DFT results

LaTaGe$_3$ in P6$_3$/mmc, (0001)-oriented surface, terminated by half a plane of Ta over LaGe$_3$ / r²SCAN / tensile surface stress averaged over directions 0.9 N/m
C$_{16}$H$_{12}$N$_2$O$_5$Pb in C2/c, (021)-oriented surface, terminated by H (out of PbOH$_2$) over H (out of CH), CH (out of C$_2$H$_4$), C (out of C$_2$O), half a plane of C, CH, H, CO (out of C$_2$O), CH$_3$ (out of C$_2$H$_4$), C, CH, C (out of CH), C$_2$N, PbOH (out of PbOH$_2$) and N / r2SCAN+rVV10 / tensile surface stress averaged over directions 0.1 N/m
C$_5$H$_{16}$Cl$_2$MgO$_9$P$_2$ in P$\bar{1}$, (001)-oriented surface, terminated by H over half a plane of H and H / r2SCAN+rVV10 / tensile surface stress averaged over directions 0.0 N/m
SrSn$_2$As$_2$ in R$\bar{3}$m, (01$\bar{1}$5)-oriented surface, terminated by SnAs over Sr / r2SCAN+rVV10 / tensile surface stress averaged over directions 0.3 N/m
BaZnSn in P63/mmc, (0001) surface, ending in half a plane of Ba over ZnSn / r²SCAN / tensile surface stress averaged over directions -0.1 N/m
Cu$_2$HgSnSe$_2$S$_2$ in C2, (100)-oriented surface, terminated by half a plane of Cu over SeS / r²SCAN / tensile surface stress averaged over directions 0.0 N/m
ScPdGa$_2$ in Cmcm, (110)-oriented surface, terminated by Sc over Pd / r²SCAN / tensile surface stress averaged over directions 1.2 N/m
NaAlTe$_2$ in I4/mcm, (100)-oriented surface, terminated by Te over NaAl / r2SCAN+rVV10 / tensile surface stress averaged over directions 0.8 N/m
CaPdIn$_2$ in Cmcm, (100)-oriented surface, terminated by CaPdIn$_2$ over CaPdIn$_2$ / r²SCAN / tensile surface stress averaged over directions 0.8 N/m
B19 MoRh in Pmma, (100)-oriented surface, terminated by MoRh over MoRh / r²SCAN / tensile surface stress averaged over directions 1.7 N/m
LaTi$_2$Ir$_2$ in I4/mmm, (103)-oriented surface, terminated by Ti over Ir / r²SCAN / tensile surface stress averaged over directions 2.3 N/m
Mn2VGe in Fm-3m, (110) surface, ending in Mn2VGe over Mn2VGe / r²SCAN / tensile surface stress averaged over directions 1.2 N/m
Ag2FeSnS4 in I-42m, (001) surface, ending in half a plane of Ag over 2 S, pattern: 2 of 2 that end so / r²SCAN / tensile surface stress averaged over directions -0.3 N/m
orthorhombic CsPbBr3 in Pnma, (001) surface, ending in Br over Cs / r2SCAN+rVV10 / tensile surface stress averaged over directions 0.0 N/m
CaPtIn$_2$ in Cmcm, (001)-oriented surface, terminated by In over CaPt / r²SCAN / tensile surface stress averaged over directions 1.0 N/m
La$_3$HfBi$_5$ in P6$_3$/mcm, (0001)-oriented surface, terminated by half a plane of HfBi$_2$ over La$_3$Bi$_3$ / r2SCAN+rVV10 / tensile surface stress averaged over directions 0.3 N/m
Nd2Te3 in Pnma, (100) surface, ending in Te over Nd and Te / r2SCAN+rVV10 (remark: 4f levels left out) / tensile surface stress averaged over directions 0.0 N/m
Lu3SnC in Pm-3m, (110) surface, ending in half a plane of Lu over LuSnC / r²SCAN / tensile surface stress averaged over directions 1.5 N/m
CuP10 in P-1, (-111) surface, ending in P over 2 Cu / r2SCAN+rVV10 / tensile surface stress averaged over directions 0.1 N/m
Sc$_5$O$_2$ in C2/c, (510)-oriented surface, terminated by O over 5 Sc / r²SCAN / tensile surface stress averaged over directions 0.3 N/m
stannite Cu2HgSiTe4 in I-42m, (110) surface, ending in half a plane of Cu over Te / r2SCAN+rVV10 / tensile surface stress averaged over directions 0.2 N/m
tetragonal LaOCl in P4/nmm, (001) surface, ending in Cl over La / r²SCAN / tensile surface stress averaged over directions 1.4 N/m
CaLaZn$_3$ in Cmcm, (110)-oriented surface, terminated by La over Ca / r²SCAN / tensile surface stress averaged over directions 0.5 N/m
Co$_3$ZnGa$_2$ in P4/mmm, (110)-oriented surface, terminated by Co$_3$ZnGa$_2$ over Co$_3$ZnGa$_2$ / r²SCAN / tensile surface stress averaged over directions 2.0 N/m
Fe$_6$CoSi in P4/mmm, (101)-oriented surface, terminated by half a plane of Fe over 2 Fe and CoSi / r²SCAN / tensile surface stress averaged over directions 1.5 N/m
MgRu$_2$Ga$_2$ in P4/mbm, (210)-oriented surface, terminated by half a plane of Mg over Ga / r²SCAN / tensile surface stress averaged over directions 2.3 N/m
ordered SnTe$_{0.2}$Se$_{0.8}$ in I4, (110)-oriented surface, terminated by half a plane of SnTe over SnSe / r2SCAN+rVV10 / tensile surface stress averaged over directions 0.1 N/m
CaLa$_5$Te$_6$ in C2/m, (10$\bar{1}$)-oriented surface, terminated by CaLa$_5$Te$_6$ over CaLa$_5$Te$_6$ / r2SCAN+rVV10 / tensile surface stress averaged over directions 1.2 N/m
Cu$_2$BeGeSe$_4$ in I$\bar{4}$2m, (001)-oriented surface, terminated by half a plane of Cu over 2 Se / r²SCAN / tensile surface stress averaged over directions -0.3 N/m
ilmenite-type AgBiO$_3$, (01$\bar{1}$2)-oriented surface, terminated by O over O and Ag / r²SCAN / tensile surface stress averaged over directions 3.5 N/m
Gd$_2$Cu$_2$Cd in P4/mbm, (100)-oriented surface, terminated by Gd over Cu / r²SCAN / tensile surface stress averaged over directions 1.0 N/m
beta-FeP$_4$ in C2/c, (010)-oriented surface, terminated by FeP$_2$ over 2 P / r²SCAN / tensile surface stress averaged over directions 0.1 N/m